DFT results

When Mn$_3$Pd$_4$O$_6$F$_6$ (space group I$\bar{4}$3m) is calculated with PBE+U, the energy of formation is -1.46 eV/atom.
We ran MACE-MPA-0 (machine-learned potential) on Li$_2$LaGa (space group Fm$\bar{3}$m) and found that its energy of formation is -0.27 eV/atom.
We ran DFT (LDA) on Ge3C (space group P3m1) and found that its energy of formation is 0.59 eV/atom.
We ran DFT-PBE on BiTiO$_3$ (space group R3m) (remark: doubtful: it includes the strain energy of another functional's geometry) and found that its energy of formation is -1.99 eV/atom.
When CuCoNi (space group I4mm) is calculated with DFT-PBEsol, the energy of formation is 0.06 eV/atom.
When ordered Si$_{2.5}$Ge$_{0.5}$C$_2$ (space group R3m) is calculated with MACE-MPA-0 (machine-learned potential), the energy of formation is -0.05 eV/atom.
When V4CrN5 (space group I4/m) is calculated with SevenNet-l3i5 (machine-learned potential), the energy of formation is -0.93 eV/atom.
When ordered WSe$_{1.5}$Te$_{0.5}$ (space group P3m1) is calculated with MACE-MPA-0 (machine-learned potential) (remark: doubtful: it includes the strain energy of another functional's geometry), the energy of formation is -0.40 eV/atom.